Formula, Space group, Case, Theory, Shortest distance between the two Ca atoms [Å]
Ca2Mg25Sc18Ru9 intermetallic, "Cm, #8", pair in the close arrangement, r2SCAN, 3.352